{"formula": "AgAlTe2", "sg": "Pmn21", "case": "(100) surface, 8.8 Å film", "xc": "DFT-PBEsol", "ionization energy [eV]": 5.39}
{"formula": "Ga4P3Sb", "sg": "I-42m", "case": "(100) surface, 11.2 Å film", "xc": "rev-vdW-DF2", "ionization energy [eV]": 4.91}
{"formula": "monoclinic Pb2HgO2Cl2", "sg": "C2/m, no. 12", "case": "ultrathin sheet, 2 ML", "xc": "GAM", "ionization energy [eV]": 5.85}
{"formula": "Sr2BiI", "case": "thin (11-20)-oriented layer, ca. 10 Å thick, in the ordered crystal's own setting, outermost Bi sites occupied by As", "xc": "DFT-PBEsol", "ionization energy [eV]": 3.46}
{"formula": "tetragonal CaY2As2(100)", "sg": "P4/mbm, no. 127", "case": "slab thickness = 7.8 Å", "xc": "DFT-r2SCAN", "ionization energy [eV]": 3.40}
{"formula": "monoclinic lanthanum sesquisulfide(010)", "sg": "C2/m, no. 12", "case": "slab thickness = 6.3 Å", "xc": "DFT-HSE06", "ionization energy [eV]": 5.42}
{"formula": "LaOBr", "case": "(101) film, about 14 Å thick", "xc": "DFT-PBEsol", "ionization energy [eV]": 4.37}
{"formula": "Mg2Zn3S5", "sg": "I-4m2", "case": "(100) surface, 3.9 Å film", "xc": "DFT-PBEsol", "ionization energy [eV]": 6.33}
{"formula": "BaSbSe2F", "sg": "P21/c", "case": "sheet, 2 layers", "xc": "HSE12+SOC", "ionization energy [eV]": 6.13}
{"formula": "monoclinic Ca2CdI6", "sg": "C2/m, no. 12", "case": "ultrathin sheet, 3 ML", "xc": "r2SCAN+D3(BJ)-ATM", "ionization energy [eV]": 6.90}
{"formula": "orthorhombic BaCaCdPAs(100)", "sg": "Cmc21, no. 36", "case": "slab thickness = 8.7 Å", "xc": "DFT-HSE06", "ionization energy [eV]": 4.00}
{"formula": "hexagonal KLuO2(11-20)", "sg": "P63/mmc, no. 194", "case": "slab thickness = 8.4 Å", "xc": "DFT-PBEsol", "ionization energy [eV]": 3.00}
{"formula": "Ba2CdP2", "sg": "Cmc21", "case": "(100) surface, 8.9 Å film", "xc": "DFT-r2SCAN", "ionization energy [eV]": 3.31}
{"formula": "HfTi2SiO8", "sg": "Imm2", "case": "(100) surface, 9.6 Å film", "xc": "DFT-HSE06", "ionization energy [eV]": 8.42}
{"formula": "trigonal HfZr2S6", "sg": "P-31m, no. 162", "case": "ultrathin sheet, 2 ML", "xc": "DFT (LDA)", "ionization energy [eV]": 6.57}
{"formula": "BaSiTe3", "sg": "P-1", "case": "(100) surface, 11.3 Å film", "xc": "PBEsol+D3(BJ)", "ionization energy [eV]": 4.71}
{"formula": "tetragonal Ta2AlO6(001)", "sg": "P42/mnm, no. 136", "case": "slab thickness = 17.9 Å", "xc": "vdW-DF2", "ionization energy [eV]": 5.49}
{"formula": "orthorhombic SrGeOSe2(100)", "sg": "P212121, no. 19", "case": "slab thickness = 4.6 Å", "xc": "DFT-r2SCAN", "ionization energy [eV]": 5.73}
{"formula": "In2Ga4Te5Se", "case": "neutral gallium-on-indium antisite defect (Ga_In) (next to 1 Ga, 2 Se and 1 Te) in a sheet, simulation box of 36 atoms", "xc": "DFT-PBEsol", "remark": "doubtful", "ionization energy [eV]": 5.10}
{"formula": "monoclinic gadolinium niobate(010)", "sg": "P2/c, no. 13", "case": "slab thickness = 10.9 Å", "xc": "DFT-PBEsol", "ionization energy [eV]": 6.99}
{"formula": "tetragonal rubidium calcium chloride(101)", "sg": "P4/mbm, no. 127", "case": "slab thickness = 8.7 Å", "xc": "LAK", "ionization energy [eV]": 7.52}
{"formula": "Cs2Rb2OAt2", "sg": "I4/mmm", "case": "(100) surface, 5.7 Å film", "xc": "r2SCAN+D4", "ionization energy [eV]": 3.06}
{"formula": "monoclinic KInGe2O6(001)", "sg": "C2/c, no. 15", "case": "slab thickness = 5.4 Å", "xc": "DFT-HSE06", "ionization energy [eV]": 6.81}
{"formula": "geikielite (magnesium titanate)", "sg": "R-3, no. 148", "case": "(10-11) face, slab thickness = 4.2 Å", "xc": "r2SCAN+D3(BJ)", "ionization energy [eV]": 5.59}
{"formula": "monoclinic K5AuCl4(110)", "sg": "C2/m, no. 12", "case": "slab thickness = 12.6 Å", "xc": "DFT-r2SCAN", "ionization energy [eV]": 5.24}
{"formula": "monoclinic Mg2Cd2ZnS5(010)", "sg": "Cm, no. 8", "case": "slab thickness = 6.0 Å", "xc": "DFT-HSE06", "ionization energy [eV]": 6.70}
{"formula": "orthorhombic PbCd3Se2Te2(010)", "sg": "Amm2, no. 38", "case": "slab thickness = 10.1 Å", "xc": "DFT (LDA)", "ionization energy [eV]": 5.35}
{"formula": "orthorhombic SrMg2CrN4(110)", "sg": "Pmn21, no. 31", "case": "slab thickness = 8.8 Å", "xc": "DFT-r2SCAN", "ionization energy [eV]": 2.85}
{"formula": "LaFI2", "case": "sheet", "xc": "optB88-vdW", "ionization energy [eV]": 6.49}
{"formula": "MoSSe", "sg": "Pmmn", "case": "sheet, 2 layers", "xc": "DFT (LDA)", "ionization energy [eV]": 5.63}
{"formula": "monoclinic indium(III) bromide", "sg": "C2/m, no. 12", "case": "ultrathin sheet, 2 ML", "xc": "PBEsol+D3(BJ)", "ionization energy [eV]": 7.28}
{"formula": "rhombohedral MgPb3S4(11-20)", "sg": "R-3m, no. 166", "case": "slab thickness = 4.0 Å", "xc": "DFT (LDA)", "ionization energy [eV]": 5.31}